Computed values

According to ωB97M-V//r²SCAN+rVV10, the reaction N-H* + HfCl4 → N-HfCl3* + HCl (first ligand exchange) on Si(100)-(2×1), with one NH2 and one H on each dimer, and every NH2 on the same side of the row (1.18 nm² cell) (remark: r2SCAN+rVV10 missed its lab check on barriers; a higher saddle may lie on the way) has a barrier height referenced to the adsorbed state of 1.37 eV, a saddle-point energy relative to the separated reactants of -0.66 eV, a reverse barrier relative to an intermediate state of 0.60 eV and a maximum uphill energy along the full pathway through desorption, from any state to any later one of 2.41 eV.
According to HSE06-D3(BJ)//r²SCAN+rVV10, the reaction O-Hf(NEtMe)3* + O3 → O-Hf(NEtMe)2(NMeCHMe-OOOH)* (oxidant's insertion; following O-H* + Hf(NEtMe)4 → O-Hf(NEtMe)3* + HNEtMe; the grafted Hf is bonded to one O and one OH of the surface) on OH-terminated α-cristobalite SiO₂(101), 4.9 single SiOH/nm² (A = 1.63 nm² per surface cell) (remark: not checked against measurements; a higher saddle may lie on the way; a spin crossing wasn't calculated; an electron probably moves on adsorption; its electronic state is in doubt; one determinant describes ozone poorly; the surface has already gained unpaired spins) has a barrier height referenced to the adsorbed state of 0.50 eV and a ΔE‡_overall, largest rise from any state to a subsequent one of 0.50 eV.